First-principles data

Rb3MnRh2Sn4O14 [P-1]; r²SCAN; calculated density 5.06 g/cm3; E_hull (compound itself excluded from the hull) 18 meV/atom
In2Rh2O7 [Fd-3m]; r²SCAN; calculated density 7.39 g/cm3; E_hull (compound itself excluded from the hull) 41 meV/atom; cohesion energy 4.55 eV/atom; electronic density of states at the Fermi level N(E_F) 0.38 per eV per atom